compound & case & functional & remark & Ir 4f7/2 core-level binding energy relative to E$_{F}$ (calibrated against one experimental peak) [eV] & Ir 4f7/2 binding energy shift relative to the substrate peak [eV] & Ir 4f7/2 core-level shift excluding final-state screening, relative to the same line of the substrate [eV] & core-hole screening contribution to the Ir 4f7/2 BE shift relative to the substrate signal [eV] \\
\hline
Ir(111), with a quarter layer of O in fcc hollows (2×2) & surface Ir atom (bonded to 9 Ir, and to O of the adsorbate; 1.2 Å below the adsorbate-free surface's top heavy atom) beside reacted AlMe2(OiPr) (split into C4H10AlO (on Ir and O) and CH3 (on O)), coverage 0.98 per nm² & r2SCAN ΔSCF on r2SCAN+rVV10 geometries & its lab check passed, but had no case like this; other products may be lower & 60.78 & -0.02 & -0.04 & 0.02 \\